DFT results

We ran r²SCAN with spin–orbit coupling on Rb₆HgSe₄ in P6₃mc and found that its valence spin splitting is 16 meV, its valence spin splitting coefficient α is 0.18 eV Å and its conduction spin splitting is 0.00 meV.

We ran r²SCAN with spin–orbit coupling on AgBiO2 in P63/mmc and found that its valence spin splitting is 0.00 meV, its valence spin splitting coefficient α is 0.00 eV Å, its conduction spin splitting is 0.00 meV and its conduction spin splitting coefficient α is 0.00 eV Å.

We ran r²SCAN with spin–orbit coupling on Rb2(SH)I in P21/m and found that its valence spin splitting is 0.00 meV, its valence spin splitting coefficient α is 0.00 eV Å, its conduction spin splitting is 0.00 meV and its conduction spin splitting coefficient α is 0.00 eV Å.

We ran r²SCAN with spin–orbit coupling on Hf₂FePtBi₂ in I-42d and found that its valence spin splitting is 0.00 meV, its valence spin splitting coefficient α is 0.06 eV Å, its conduction spin splitting is 0.00 meV and its conduction spin splitting coefficient α is 0.12 eV Å.